Calculated properties

[binary-encounter-Bethe (BEB) theory on G0W0 levels//ωB97X-D3(BJ)] gaseous SiF(NH2)3, name: triaminofluorosilane (remark: not checked against measurements): total electron ionization cross section at 10 eV = 0.0268 Å², total electron ionization cross section at 12 eV = 0.504 Å², total electron ionization cross section at 15 eV = 1.48 Å², total electron ionization cross section at 20 eV = 3.78 Å², total electron ionization cross section at 30 eV = 7.53 Å², total electron ionization cross section at 50 eV = 11.0 Å²
[RPBE-D3//r²SCAN+rVV10] HNMe2 adsorbed on fluorinated monoclinic ZrO2(001), with 7.5 bridging F per nm², adsorbed as the whole molecule, 0.93 per square nanometre (remark: not checked against measurements): adsorption energy (negative if bound) = -1.44 eV
[r²SCAN+rVV10//rev-vdW-DF2] Co(CO)4 adsorbed on the mixed cobalt/silicon-terminated (100) face of CoSi already covered with 4.3 iodine atoms per square nanometer, in-plane cell area 1.17 nm² (remark: the same calculation in rev-vdW-DF2 missed its lab check on clean surfaces; it may split as it lands; the slab's lower magnetic state isn't used): adsorption energy E_ads (negative = bound) = -2.55 eV
[HISS] alpha-quartz SiO2, substitutional Sn impurity at the Si site complexed with an interstitial H atom, N↑ − N↓ equivalent to 0 μB at q = +1 and 1 μB at q = 0: configuration-coordinate difference ΔQ between the q = +1 and q = 0 equilibrium geometries = 8.44 amu^½ Å, peak atomic displacement for the +1/0 charge-state pair = 0.62 Å
[ωB97M-V/SMD//B3LYP-D4] aqueous oxidation of the Ge-Si bond of Ge(OH)-Si at a corner of a ten-atom cage cut from silicon and capped with H, as on a (111) face, with Si elsewhere (a cluster model of SiGe) by H2O2, 3 additional explicit water molecules, 1 M etchant, stepwise oxidation (remark: this method missed its lab check; ωB97M-V's barriers for Ge and SiGe are far above those from measured etch rates): largest free energy barrier at 25 °C measured from the reactants or any preceding minimum = 86.5 kJ/mol, log₁₀(k_TST/s⁻¹) per bond (25 °C, [etchant] = 1 M) = -2.4, log10 of the bimolecular Eyring rate constant per bond (L mol⁻¹ s⁻¹, 25 °C, dilute limit) = -2.4
[PBEsol] Rh(111) with no preadsorbed species, band of the C-H stretch of CH bonded to two C and Rh (the higher in wavenumber of 2 such; 4 modes per cell) at the reacting site before the step C5H5* + H* → CpH (earlier: CpH dissociates at a bond to H), in-plane cell area of 1.0 nm²: average interatomic distance in the bonds that stretch = 1.095 Å
[r2SCAN] Ge-doped (20-21)[1-210] symmetric tilt GB in hcp Ru, lowest-energy site, one solute atom per 0.72 nm²: nearest Ru neighbour distance from the Ge solute = 2.44 Å, atoms-in-molecules (AIM) charge of the Ge solute atom = 0.15 e, site volume of the Ge solute from Voronoi tessellation = 14.0 Å3
[harmonic transition-state theory on optB88-vdW//rev-vdW-DF2] Al(acac)(CH3)2* → Al(CH3)2* + acac* on Mo(321), acac: acetylacetonate (remark: the same calculation in rev-vdW-DF2 missed its lab check on barriers): lg(k_fwd/s⁻¹) at 200 °C = 12.1, lg(k_fwd/s⁻¹) at 300 °C = 12.2, lg(k_fwd/s⁻¹) at 400 °C = 12.3, log10 of the reverse rate coefficient in s⁻¹ per surface site at 300 °C, for unit coverages of the reacting species = 11.6
[r²SCAN+rVV10] lone Nb ad-atom on Pt(100) (remark: this method missed its lab check on barriers; the adatom is metastable, as it's lower once it enters or rearranges the surface): ΔE_hop, easy direction = 1.901 eV, exchange diffusion barrier with a surface atom = 0.280 eV
[DD-PBE0 on HSE06 geometries] alpha-GaN, substitutional B impurity at the Ga site complexed with a substitutional Mn impurity at the Ga site, charge +1, spin 3/2, about C1 symmetry, nucleus: Mn with 4 N at 1.87 to 1.94 Å, part of the defect and with the most spin (remark: transition-metal guests' couplings missed their lab check; the orbital term is left out, and may be large): isotropic ⁵⁵Mn HFC a_iso = -83.5 MHz, uniaxial hyperfine parameter b of manganese-55 (defined by A∥ = a + 2b) = -23.8 MHz
[TASK] titanium substituting for aluminum near the interface of amorphous Al2O3 on amorphous InGaZnO4, d_int = 1.3 Å (in a-Al2O3, from interface #1) (remark: one site in one model; one charge is only metastable; the same calculation in HSE06 missed its lab check): (+1/0) charge transition level above the VBM of amorphous InGaZnO4 = 2.86 eV
[LAK on r²SCAN geometries] amorphous In-Ga-Zn oxide (In:Ga:Zn = 2:1:1), Zn atom (bonded to 4 O; 3.61 Å from the defect) at an O vacancy (charge +2; the missing O was bonded to 3 In and 1 Ga; nearest metals In at 2.2 Å, In at 2.3 Å, Ga at 2.4 Å, In at 2.5 Å and In at 3.3 Å) (remark: such values missed their lab check; a learned potential made the glass; the sign means little, as η is near 1): nuclear quadrupole coupling constant C_Q of ⁶⁷Zn = -16.2 MHz
[HSE06 ΔSCF on r²SCAN geometries] amorphous Ga2O3, Ga atom (with a share of the trapped electrons; neighbours O at 1.94, 1.97, 2.01 and 2.04 Å; nearest metal Ga at 2.52 Å; 1.43 Å from the defect) at an O vacancy (charge 0; the missing O was bonded to 3 Ga; nearest metals Ga at 1.4 Å, Ga at 1.7 Å, Ga at 2.3 Å, Ga at 3.3 Å and Ga at 3.4 Å) (remark: not checked against measurements; a learned potential made the glass; includes a lasting rearrangement of the glass): E_B(Ga 2p) − ⟨E_B(Ga 2p, defect-free film)⟩ = -0.86 eV
[HSE06 on r²SCAN geometries] amorphous indium-gallium oxide (1:5 In:Ga), Ga atom (bonded to 4 O at 1.82 to 1.87 Å), defect-free, melt-quenched sample 7 (remark: such values missed their lab check; a learned potential made the glass): C_Q (e²qQ/h) of ⁷¹Ga = -15.1 MHz
[RPBE//r²SCAN+rVV10] hydroxylated monoclinic HfO2(-111), with 2.3 terminal OH and 2.3 bridging OH per nm², reaction O-SiH2(NEt2)* + H2O → O-SiH2(OH)* + HNEt2 (co-reactant's ligand exchange; following O-H* + SiH2(NEt2)2 → O-SiH2(NEt2)* + HNEt2; the grafted Si is bonded to one O of the surface), 1.31 nm² cell (remark: r2SCAN+rVV10 missed its lab check on barriers; a higher saddle may lie on the way; the barrier may be largely the molecule's release from another site): activation barrier, largest rise from a minimum to a saddle = 0.39 eV, E_TS relative to separated reactants = -0.07 eV, reverse barrier height with respect to an intermediate = 0.43 eV, effective energy barrier including the desorption step (largest climb from any state to any later state) = 0.39 eV
[rev-vdW-DF2] Hf(CH3)(NH2)Cp2 adsorbed on Hf/N-terminated HfN(100): hafnium–hydrogen bond length in the adsorbate = 2.34 Å, length of the longest C-C bond within the adsorbed species = 1.47 Å, hafnium–nitrogen bond length in the adsorbate = 2.27 Å